First-principles data

[HISS] MgHfZrIn in Pmma, orthorhombic, 1 + 1 superlattice: mean atomic volume = 21.6 A^3/atom
[GGA-PBEsol] AgCu3Au3In in P3m1, trigonal, 2 + 2 superlattice: mean atomic volume = 15.5 A^3/atom
[GW (G0W0 from r2SCAN)] NaSrSb in F-43m, cubic: calculated electronic band gap = 2.57 eV
[r²SCAN] MgGa2Se4 in P-42m, tetragonal: mean atomic volume = 25.4 A^3/atom
[GGA-PBEsol] Co2Ni3Pt3Al4 in Pc, monoclinic, 2 + 2 superlattice: net spin moment = 0.21 μ_B/atom
[PBEsol+D3(BJ)] RbKAuP in Ama2, orthorhombic (remark: doubtful: it includes the strain energy of another functional's geometry): E_form = -0.44 eV/atom
[GGA-PBEsol] Ta2Ni3 in P4/nmm, tetragonal: mean atomic volume = 13.3 A^3/atom
[r²SCAN] Sr2Cu2AlGaN2 in P4mm, 1 + 1 superlattice: mean atomic volume = 17.2 A^3/atom
[MACE-MPA-0 (machine-learned potential)] HfZrNi2Si2Ge2 in Pmm2, orthorhombic, 1 + 1 superlattice: mean atomic volume = 15.6 A^3/atom
[HSE] Rb2Al2AsP in P2/m, monoclinic, 1 + 1 superlattice: conduction-band effective mass = 0.41 m_0
[WC] Ag2AlGaS4 in P2221, 2 + 2 superlattice (remark: doubtful: it includes the strain energy of another functional's geometry): E_form = -0.64 eV/atom
[r²SCAN] FrCsPtH2 in I4mm, tetragonal, 3 + 3 superlattice: E_form = -0.37 eV/atom
[MS-PBEl] CeSnO4 in P4/nmm, tetragonal, 2 + 2 superlattice: orientationally averaged effective hole mass (harmonic average) = 1.349 m_0
[HSE12] CaLaTeSe in P4mm, tetragonal, 2 + 2 superlattice: mean atomic volume = 30.3 A^3/atom
[GGA-PBEsol] BaSrCd2Sb4 in P4mm, tetragonal, 1 + 1 superlattice: mean atomic volume = 29.5 A^3/atom
[HSE] Zr2CuP2 in P63/mmc, hexagonal: E_form = -1.16 eV/atom
[LDA] CdHgS2 in R-3m, rhombohedral: calculated electronic band gap = 0.00 eV
[GGA-PBEsol] MoWN4 in P-6m2, hexagonal, 2 + 2 superlattice: E_form = -0.53 eV/atom
[PBEsol+DMFT] NbSeSH in R3m, rhombohedral, 1 + 1 superlattice: largest long-lived d-shell local moment in the paramagnetic state = 0.076 Bohr magnetons, largest unscreened (instantaneous) d-shell local moment = 1.653 Bohr magnetons
[PET-OMat-S (machine-learned potential)] Hf2Sc4CuAu in Pmmm, orthorhombic, 1 + 1 superlattice: G_VRH = 36.76 GPa, Young's modulus (Voigt–Reuss–Hill average) = 95.74 GPa, ν_H = 0.302, longitudinal sound speed in the polycrystalline material = 4.040 km/s, S-wave velocity of the polycrystalline material = 2.151 km/s, θ_D^el = 260.0 K
[GGA-PBEsol] Na2Sr2ZnHgBi2 in P-4m2, tetragonal, 2 + 2 superlattice (remark: doubtful: the gap is so narrow that the bands may be inverted): orientationally averaged effective hole mass (harmonic average) = 0.240 m_0
[GGA-PBEsol] A15 Mo3Sn: E_form = 0.01 eV/atom
[MS2] In3P2As in I-4m2, tetragonal (remark: doubtful: it includes the strain energy of another functional's geometry): E_form = -0.24 eV/atom
[SevenNet-l3i5 (machine-learned potential)] CeSeBr in P4/nmm, tetragonal: E_form = -1.75 eV/atom
[HSE] NbW2Al in P4/mmm, tetragonal: bulk elastic modulus = 228 GPa
[r²SCAN] Ba3STeSe in P2/m, monoclinic, 1 + 1 superlattice (remark: doubtful): conduction-band effective mass = 0.41 m_0
[GGA-PBEsol] ZrCu2Ag3 in Imm2, orthorhombic: mean atomic volume = 15.7 A^3/atom
[r2SCAN+rVV10] ZrCuSiAs-type LaZnAsO in P4/nmm, tetragonal: strong-absorption onset (α = 10 μm⁻¹) = 2.672 eV, spectral reflectance at 589 nm = 31.76 %, RI at 589 nm = 3.582, k at 589 nm = 0.039, RI at 193 nm = 1.600, k at 193 nm = 1.986
[HSE] CaZnOS in P63mc, hexagonal: mean atomic volume = 17.5 A^3/atom
[SevenNet-l3i5 (machine-learned potential)] Ge2HfZrO6 in Pm, 1 + 1 superlattice: G_VRH = 35.48 GPa, Young's modulus (Voigt–Reuss–Hill average) = 95.55 GPa, ν_H = 0.346, longitudinal sound speed in the polycrystalline material = 5.132 km/s, S-wave velocity of the polycrystalline material = 2.488 km/s, θ_D^el = 339.0 K
[PET-OMat-S (machine-learned potential)] Ti2CrWMn2 in P4mm, tetragonal, 1 + 1 superlattice: E_form = -0.15 eV/atom
[AM05] Sr2AgMg in P21/m, monoclinic: N(E) within ~0.4 eV of E_F = 0.799 states/eV per atom